Computed values

Crystal; Space group; Method; Calculated band gap with SOC [eV]
Ni2FeTe3; P21/m, #11; r2SCAN+rVV10; 0.00
Hf4CoCuP2; Pm, #6; DFT-r2SCAN; 0.00
Sn2GeSe3; Immm, #71; DFT-HSE06; 0.08
CuAuIn2Te4; I-42m, #121; r2SCAN+rVV10; 0.00
HfTiIrCu; F-43m, #216; DFT-r2SCAN; 0.00
Y2Pt6CuB; R-3m, #166; DFT-r2SCAN; 0.00
TlFeUSe3; Cmcm; r2SCAN+rVV10; 0.00
Au3Sn2Sb; C2/c; DFT-HSE06; 0.00